HfZr (P-6m2), +3% biaxial strain in the (0001) plane, other dimensions held / LDA / DOS within ~0.2 eV of E_F: 0.995 states/eV per atom / avg. Fermi velocity v_F: 2.950 10⁵ m/s / ΔE vs. the undeformed cell: 27.68 meV atom⁻¹ / average of the two in-plane principal stresses (tension taken as positive): 6.677 GPa
orthorhombic Ba3ZrTi2O9 (Amm2, orthorhombic), external pressure of 12 GPa / GLLB-SC / calculated energy band gap: 4.38 eV
rhombohedral ScBi2Se4 (R-3m, rhombohedral) / BEEF-vdW (remark: doubtful: it includes the strain energy of another functional's geometry) / E_form: -0.70 eV per atom
alpha-tungsten, -1.5% uniaxial deformation along [110] / r2SCAN / calculated density: 19.25 g/cm^3 / ⟨d_NN⟩: 2.724 Å / minimum first-shell distance around W: 2.724 Å / maximum distance from W to its first-shell neighbors: 2.760 Å / average Poisson strain: 0.423 %; vs observed: unstrained W (Im-3m): density = 19.3 g/cm³ (bulk)
orthorhombic RuRhNiAg (Cmm2, orthorhombic) / PBEsol / E_form: 0.39 eV per atom
SrCaFeSnO6 (F-43m) / r2SCAN / magnetic moment: 0.40 Bohr magnetons per atom
Ruddlesden–Popper Sr3Ti2O7 (I4/mmm) / LDA / reciprocal of the direction-averaged inverse hole effective mass: 1.341 m0
kesterite-type CZTS, external pressure of 4 GPa / r2SCAN / average electron effective mass: 0.14 m0